Within LAK on r²SCAN geometries, an O atom (bonded to 3 Ga at 1.83 to 1.95 Å) in Ga₂O₃ in the amorphous state (pristine, quenched model 6) (remark: such values missed their lab check; a learned potential made the glass) is found to have a ¹⁷O QCC (C_Q) of 4.48 MHz.

An O atom (bonded to 2 In, 1 Ga and 1 Zn; 2.90 Å from the defect) at interstitial H (charge -1; as H on metal; nearest metals In at 1.8 Å, Ga at 1.9 Å, In at 2.5 Å, Zn at 2.6 Å and In at 3.2 Å) in In-Ga-Zn oxide (amorphous, 2:3:1 metal atomic ratio) was studied in HSE06 on r²SCAN geometries (remark: such values missed their lab check; a learned potential made the glass; usually not the lowest form at this charge; the sign means little, as η is near 1), where its ¹⁷O QCC (C_Q) equals 2.91 MHz.